Compound; Symmetry; Method; Refractive index at 589 nm (for photon energies below the direct gap); Calculated absorption onset relative to the band gap [eV]; Refractive-index anisotropy at 589 nm; Optical constant n at 589 nm
TaSr2KO5; Immm; an independent-particle absorption spectrum (r2SCAN, shifted to HSE06's gap); 1.91; 0.53; 0.068; 1.913